As measured, NaTaO3 (Pnma) has a = 3.881 Å (perovskite, pseudocubic one-formula cell, on the paper's own axes) and a density of 7.127 g/cm³ (single crystal). orthorhombic perovskite sodium tantalate (Pnma) was studied in PBE, where its lattice constant a equals 5.584 Å, its lattice constant b equals 7.861 Å, its lattice constant c equals 5.528 Å, its density equals 6.896 g/cm³, its mean distance to the nearest neighbour equals 2.086 Å and its shortest distance from Ta to its first shell of neighbours equals 1.997 Å.
ZnSiN2 (R3m) was studied in PBEsol, where its mean electron effective mass equals 0.22 m_e.